First-principles data

crystal & functional & length of lattice vector a [angstrom] & lattice parameter c [angstrom] & mass density [g/cm³] & average nearest-neighbor distance [angstrom] & shortest C–neighbor distance in the first coordination shell [angstrom] & maximum first-shell bond length around carbon [angstrom] & experiment \\
\hline
2H graphite (C) & rev-vdW-DF2 & 2.468 & 6.619 & 2.284 & 1.425 & 1.425 & 1.425 & a = 2.47, c = 6.724 Å (2H graphite, X-ray powder diffraction), density 3.52 g/cm³ (hexagonal diamond (lonsdaleite, 2H), theoretical density from lattice constants) \\